DFT results

| crystal | system | theory | remark | enthalpy at 298 K with respect to the infinitely separated reactants [kJ/mol] |
|---|---|---|---|---|
| product complex of the gas-phase silylation Co(Me-amd)2 + SiH4 → Co(Me-amd)(SiH3) + HMe-amd | quartet; HMe-amd: N,N'-dimethylacetamidine, Me-amd: N,N'-dimethylacetamidinate | PBE0-D3(BJ)//ωB97X-D3(BJ) | not checked against measurements | -12.6 |